Calculated properties

HSE06 on r2SCAN geometries gives an In atom (bonded to 6 O at 2.12 to 2.39 Å) in amorphous In-Zn-O with In:Zn = 5:1 (quenched, defect-free, sample ID 2) (remark: such values missed their lab check, which had only other elements; a learned potential made the glass) a ¹¹⁵In quadrupolar coupling constant C_Q of 233 MHz.

r2SCAN with semicore states predicts that an In atom (bonded to 4 O at 2.03 to 2.15 Å) in amorphous In-Zn-O with In:Zn = 1:2 (quenched, defect-free, sample ID 2) (remark: such values missed their lab check, which had only other elements; a learned potential made the glass) has a ¹¹⁵In quadrupolar coupling constant C_Q of 230 MHz.